Computed values

Crystal	Symmetry	Method	Average volume per atom [Å^3/atom]
La4Fe3Sn8	Pmm2	PBE	25.6